First-principles data

r2SCAN run on CaNiGe2 (space group Cmcm) finished: Tc with μ* = 0.10 = 0.92 K, Tc with μ* = 0.16 = 0.17 K
PBEsol with spin–orbit coupling run on CaSb2 (space group P21/m) finished: Tc with μ* = 0.10 = 0.69 K, Tc with μ* = 0.16 = 0.15 K
PBEsol with spin–orbit coupling run on ordered W0.25Mo0.75 (space group Fm-3m) finished: Tc with μ* = 0.10 = 0.75 K, Tc with μ* = 0.16 = 0.00 K
r2SCAN run on TiAs (space group P63/mmc) finished: Tc with μ* = 0.10 = 0.00 K, Tc with μ* = 0.16 = 0.00 K
PBEsol with spin–orbit coupling run on BaPtGe3 (space group I4mm) finished: Tc with μ* = 0.10 = 0.26 K, Tc with μ* = 0.16 = 0.00 K
PBEsol with spin–orbit coupling run on SrZnSn (space group P63/mmc) finished: Tc with μ* = 0.10 = 0.00 K, Tc with μ* = 0.16 = 0.00 K
r2SCAN run on B1 LaS finished: Tc with μ* = 0.10 = 0.75 K, Tc with μ* = 0.16 = 0.12 K
PBEsol with spin–orbit coupling run on Sc3Zr3IrTe2 (space group P-62m) finished: Tc with μ* = 0.10 = 1.1 K, Tc with μ* = 0.16 = 0.29 K
r2SCAN run on Zr6RuSb2 (space group P-62m) finished: Tc with μ* = 0.10 = 8.5 K, Tc with μ* = 0.16 = 5.6 K
PBEsol with spin–orbit coupling run on Zr2CSb (space group P63/mmc) finished: Tc with μ* = 0.10 = 2.1 K, Tc with μ* = 0.16 = 0.64 K
r2SCAN run on Sr3Al2Ge2 (space group Immm) finished: Tc with μ* = 0.10 = 0.00 K, Tc with μ* = 0.16 = 0.00 K
r2SCAN run on MgZrRh4Zn2 (space group P4/mmm) finished: Tc with μ* = 0.10 = 0.00 K, Tc with μ* = 0.16 = 0.00 K
r2SCAN run on Y4PtGa12 (space group Im-3m) finished: Tc with μ* = 0.10 = 0.20 K, Tc with μ* = 0.16 = 0.00 K
r2SCAN run on Y5S7 (space group C2/m) finished: Tc with μ* = 0.10 = 0.00 K, Tc with μ* = 0.16 = 0.00 K
r2SCAN run on La3SnTe2 (space group Immm) finished: Tc with μ* = 0.10 = 0.00 K, Tc with μ* = 0.16 = 0.00 K
r2SCAN run on Ca2InN (space group Cmcm) finished: Tc with μ* = 0.10 = 3.5 K, Tc with μ* = 0.16 = 2.3 K